Calculated properties

Pd7AlGe2 (space group I4/mmm), Ga-for-Ge substitution, 1 out of 6 | GGA-PBEsol | density of states within about 0.4 eV of the Fermi energy: 0.283 states/eV per atom
Sr3Ca2Sb3 (space group P63/mcm) | HSEsol | density of states within about 0.4 eV of the Fermi energy: 0.245 states/eV per atom
Ca2TiIr3 (space group P63/mmc) | GGA-PBEsol | density of states within about 0.4 eV of the Fermi energy: 0.697 states/eV per atom
CaRu2Ga5 (space group C2/m) | HISS | calculated Eg: 0.0 eV
Pb2SeTe (100) (space group Pmn2_1), film thickness 4.5 Å | WC | ionisation energy: 4.8 eV
Lu2ScHfN4 (space group Cmmm) | GGA-PBEsol | cell volume per atom: 12 Å³ per atom
YHf2N3, film with its surfaces parallel to the (11-20) planes, approximately 10 Å thick, indexed in the unit cell of the ordered structure | HSE06 hybrid DFT | E_vac − EF: 2.8 eV
SrCaZn2Sn2 (space group P3m1), Sc-for-Sr substitution, 1 out of 4 | r2SCAN meta-GGA (remark: doubtful: it includes the strain energy of another functional's geometry) | substitutional energy: 1.0 eV